First-principles data

Compound, Space group, System, Functional, ⁶⁹Ga quadrupole coupling constant [MHz], Site spin magnetisation (Voronoi-cell integration) [electrons]
wurtzite GaN, P63mc, "Mo on Ga's site, charge +1, spin 1, about C3v symmetry, nucleus: Ga with 4 N at 1.93 to 1.98 Å, 3.24 Å from the atom with the most spin, mean of 6 alike", PBEsol on HSE06 geometries, 13.4, 0.014